First-principles data

At the r2SCAN level, La2LuY3Bi6 (C2/m) shows a calculated band gap of 0.00 eV.